Task: estimate the r2SCAN ΔSCF on r2SCAN+rVV10 geometries result for a surface Ge atom (bonded to 3 Ge, and to Zr of the adsorbate; 0.3 Å below the adsorbate-free surface's top heavy atom) beside the adsorbed product of the step Zr(NMe2)4 → Zr(NMe2)3* + NMe2* on p(2×2) asymmetric-dimer reconstruction of clean Ge(100) (areal coverage of 0.78 per square nanometer) (remark: its lab check passed, but had no case like this; a 3p hole stands in for the 3d one; the product may have lower forms).
Answer: core-level Ge 3d5/2 binding energy (from the vacuum level of the adsorbate-free surface, calibrated to one measured line) 33.51 eV, core-level Ge 3d5/2 binding-energy shift (relative to the substrate's own line) -0.29 eV, initial-state part of the Ge 3d5/2 shift (relative to the substrate's own line) -0.32 eV and final-state (screening) part of the Ge 3d5/2 shift (relative to the substrate's own line) 0.03 eV